Simulation summary

Sc3Hf2Sn3 [Pnma, No. 62]; r²SCAN; formation enthalpy -0.57 eV/atom
Fe2MnSn [Cmcm, No. 63]; r²SCAN; formation enthalpy 0.05 eV/atom
Hf5AuB8Bi [P3m1, No. 156]; r²SCAN; formation enthalpy -0.87 eV/atom
KSrBi(BO3)2 [P2_1/m, No. 11]; r²SCAN+rVV10; formation enthalpy -2.44 eV/atom
U3Cu3Sn4 [I-43d, No. 220]; r²SCAN; formation enthalpy -0.25 eV/atom
KGd3MgHfO8 [P-42_1m, No. 113]; r²SCAN; formation enthalpy -3.37 eV/atom
Li2Mg2Hg3Al2S9 [P1, No. 1]; r²SCAN+rVV10; formation enthalpy -1.07 eV/atom
Pb2WO5 [C2/m, No. 12]; r²SCAN; formation enthalpy -1.87 eV/atom
Mg17Zn12 [I-43m]; r²SCAN; formation enthalpy -0.07 eV/atom
Ni2Pd4Zn5Sb2 [R-3m, No. 166]; r²SCAN; formation enthalpy -0.39 eV/atom
LiPd2O4 [I4_1/amd, No. 141]; r²SCAN; formation enthalpy -0.85 eV/atom
W3Al2Si4 [C2, No. 5]; r²SCAN; formation enthalpy -0.27 eV/atom